transition-state theory on rev-vdW-DF2//r²SCAN+rVV10 run on bare W(110) slab, tetrakis(dimethylamido)hafnium adsorbed on a full inhibitor layer of methoxytrimethylsilane (bound by SiMe3(OMe) → SiC4H11O* + ½ H2; 2.7 per nm²), less one molecule per cell,, 1.48 nm² cell (remark: not checked against measurements; its electronic state is in doubt; with estimated vibrations) finished: activation energy for molecular desorption from the Arrhenius equation at 250 °C = 0.85 eV, log10[k_des,mol (s⁻¹)] at 150 °C = 9.0, log10[k_des,mol (s⁻¹)] at 250 °C = 10.9, log10[k_des,mol (s⁻¹)] at 350 °C = 12.2
transition-state theory on r²SCAN+rVV10 run on amorphous SiO2 with 4.1 OH per nm², RuO4 adsorbed on a full inhibitor layer of butyl(dimethylamino)dimethylsilane (bound by SiMe2(nBu)(NMe2) + H* → SiC6H15* + C2H7N; 2.1 per nm²), less one molecule per cell,, 1.45 nm² cell (remark: not checked against measurements; one patch of a glass that a learned potential made; the slab has a lower form; with estimated vibrations) finished: activation energy for molecular desorption from the Arrhenius equation at 250 °C = 0.44 eV, log₁₀ of the Arrhenius prefactor for desorption of the intact molecule, in s⁻¹, at 250 °C = 15.4, log10[k_des,mol (s⁻¹)] at 150 °C = 10.2, log10[k_des,mol (s⁻¹)] at 250 °C = 11.2, log10[k_des,mol (s⁻¹)] at 350 °C = 11.9